{"formula": "CoSn2", "case": "film with its surfaces parallel to the (101) planes, roughly 8 Å in thickness, outermost Sn sites occupied by Si", "xc": "GGA-PBEsol", "work function [eV]": 4.62}
{"formula": "WMoSi4", "sg": "Cmmm", "xc": "GGA-PBE", "remark": "doubtful", "average DOS within approximately ±0.2 eV of the Fermi level [states/eV per atom]": 0.089}
{"formula": "zinc-blende InSb", "sg": "F-43m", "case": "(110) surface, 7.0 Å film", "xc": "r²SCAN", "electron affinity [eV]": 4.35, "lab value": "electron affinity = 4.59 eV (single crystal, (110) face, photoelectric threshold minus gap)"}
{"formula": "TiCoSi", "sg": "Pnma", "case": "(010) surface, 3.7 Å film", "xc": "GGA-PBEsol", "work function [eV]": 4.48}
{"formula": "O6Sr2TiZr", "sg": "I4/m", "xc": "GGA-PBE", "length of lattice vector a [Å]": 5.683, "c lattice constant [Å]": 8.152}
{"formula": "OsRhAl2", "sg": "Fm-3m", "case": "(110) surface, 12.7 Å film", "xc": "GGA-PBE", "work function [eV]": 4.85}
{"formula": "Hf5N8Si", "sg": "F-43m", "case": "point defect Si(N)^0 (next to 4 Hf), 28-atom supercell", "xc": "HSE", "remark": "doubtful", "total magnetization of the cell [μ_B]": 0.000, "maximum atom-resolved spin moment [μ_B]": 0.000}
{"formula": "Cd3SeTe2(010) surface", "sg": "Imm2", "case": "thickness t = 13.5 Å", "xc": "LDA", "remark": "doubtful: it includes the strain energy of another functional's geometry", "surface formation energy [J m-2]": 0.33}
{"formula": "LiGaS2", "sg": "P-3m1", "case": "(10-10) surface, 9.2 Å film", "xc": "PW91", "remark": "doubtful: it includes the strain energy of another functional's geometry", "surface formation energy [J m-2]": 0.36}
{"formula": "N8Si3Sn3", "sg": "P-6", "case": "point defect V(N)^0 (next to 3 Sn), 28-atom supercell", "xc": "r²SCAN", "remark": "doubtful", "total magnetization of the cell [μ_B]": 0.999, "maximum atom-resolved spin moment [μ_B]": 0.124}
{"formula": "body-centered cubic Au(111) surface", "case": "thickness t = 7.5 Å", "xc": "GGA-PBE", "average DOS within approximately ±0.2 eV of the Fermi level [states/eV per atom]": 0.307}
{"formula": "AlGa3In2N8Y2", "sg": "Pm", "xc": "GGA-PBE", "alloy formation enthalpy from the Pm parent compounds In4Ga3AlN8 and Y4Ga3AlN8 [meV per atom]": 17.88}